Simulation summary

Compound & System & Functional & Remark & Bond dissociation energy at 0 K [eV] \\
\hline
gas-phase dissociation BiPh → Bi + Ph & - & PBE0-D3(BJ)//ωB97X-D3(BJ) & not checked against measurements & 2.29 \\
the gas-phase dissociation Hhfac → CF3C(OH)CHCO + CF3 & parent molecule: hexafluoroacetylacetone (enol) & r2SCAN-D4//ωB97X-D3(BJ) & not checked against measurements & 3.52 \\
gas-phase dissociation PCl2(OSiMe3) → PCl2 + OSiMe3 & - & B2GP-PLYP-D3(BJ)//ωB97X-D3(BJ) & not checked against measurements & 4.46 \\
the gas-phase dissociation BrF5 → BrF4 + F & - & ωB97M-V//ωB97X-D3(BJ) & not checked against measurements & 2.40 \\
gas-phase dissociation Ni(CO)3(thf) → Ni(CO)3 + THF & thf: tetrahydrofuran & B2GP-PLYP-D3(BJ)//ωB97X-D3(BJ) & not checked against measurements & 0.78 \\
the gas-phase dissociation GeCl3(OCH2CF3) → GeCl3 + OCH2CF3 & - & B2GP-PLYP-D3(BJ)//ωB97X-D3(BJ) & not checked against measurements & 3.73 \\
PH₂(OH) → PH(OH) + H (gas phase) & - & PBE0-D3(BJ)//ωB97X-D3(BJ) & not checked against measurements & 3.11 \\
CClBr₃ → CClBr₂ + Br (gas phase) & - & B2GP-PLYP-D3(BJ)//ωB97X-D3(BJ) & not checked against measurements & 2.23 \\
gas-phase dissociation nPrCOOH → CH3CH2CH2CO + OH & parent molecule: butyric acid & r2SCAN-D4//ωB97X-D3(BJ) & not checked against measurements & 4.52 \\
gas-phase dissociation AcOEt → CH3CHOC(O)CH3 + H & parent molecule: ethyl acetate & CCSD(T)//ωB97X-D3(BJ) & not checked against measurements & 4.15 \\
the gas-phase dissociation RuCp(CO)2 → Ru(CO)2 + Cp & - & B2GP-PLYP-D3(BJ)//ωB97X-D3(BJ) & not checked against measurements & 4.16 \\
gas-phase dissociation HfCp(OMe)3 → HfCp(OMe)2 + OCH3 & - & PBE0-D3(BJ)//ωB97X-D3(BJ) & not checked against measurements & 4.64 \\
gas-phase dissociation YCl3(NCMe) → YCl2(NCMe) + Cl & NCMe: acetonitrile & B2GP-PLYP-D3(BJ)//ωB97X-D3(BJ) & not checked against measurements & 5.27 \\
YCl₂(NCO) → YCl(NCO) + Cl (gas phase) & - & CCSD(T)//ωB97X-D3(BJ) & not checked against measurements & 5.31 \\
AsF₃ → AsF₂ + F (gas phase) & - & B2GP-PLYP-D3(BJ)//ωB97X-D3(BJ) & not checked against measurements & 4.93 \\
gas-phase dissociation InMe(nPr) → In(nPr) + CH3 & - & B2GP-PLYP-D3(BJ)//ωB97X-D3(BJ) & not checked against measurements & 1.05 \\
gas-phase dissociation IrCp(CO)(py) → Ir(CO)(py) + Cp & py: pyridine & PBE0-D3(BJ)//ωB97X-D3(BJ) & not checked against measurements & 3.11 \\
IrBr(CO)₃ → Ir(CO)₃ + Br (gas phase) & - & PBE0-D3(BJ)//ωB97X-D3(BJ) & not checked against measurements & 3.47 \\
the gas-phase dissociation SiMe3(Me-amd) → SiMe3 + Me-amd & Me-amd: N,N'-dimethylacetamidinato & PBE0-D3(BJ)//ωB97X-D3(BJ) & not checked against measurements & 3.88 \\
gas-phase dissociation Cu(nacnac)(NH3) → Cu(nacnac) + NH3 & nacnac: N,N'-dimethyl-2,4-pentanediiminato & PBE0-D3(BJ)//ωB97X-D3(BJ) & not checked against measurements & 0.74 \\
CH₃CHFCH₃ → CH₃CFCH₃ + H (gas phase) & parent molecule: 2-fluoropropane & r2SCAN-D4//ωB97X-D3(BJ) & not checked against measurements & 3.86 \\
gas-phase dissociation SnMeI3 → SnI3 + CH3 & - & r2SCAN-D4//ωB97X-D3(BJ) & not checked against measurements & 2.31 \\
the gas-phase dissociation NbI4 → NbI3 + I & - & PBE0-D3(BJ)//ωB97X-D3(BJ) & not checked against measurements & 2.86 \\
the gas-phase dissociation SeMe(SMe) → SeMe + SMe & - & B2GP-PLYP-D3(BJ)//ωB97X-D3(BJ) & not checked against measurements & 2.34 \\